Calculated properties

Within r2SCAN+rVV10, the band of the antisymmetric Ti-Cl stretch of Cl bonded to Ti (mixed with the bend of OH bonded to Hf and Ti; Hf-O stretch of OH bonded to Hf and Ti; the higher in wavenumber of 2 such; one mode per cell) at the reacting site after the step Hf-O-H* + TiCl4 → Hf-O-TiCl3* + HCl (earlier: HfCl4 binds at O-H and loses Cl as HCl, then H2O replaces the grafted group's Cl with OH, releasing HCl (three times)) on Q³ α-cristobalite SiO2(101) surface (4.9 SiOH nm⁻²) (lateral cell size 1.6 nm²) (remark: such values missed their lab check in r2SCAN+rVV10; the product may have lower forms) is found to have a wave number (harmonic) of 498 1/cm.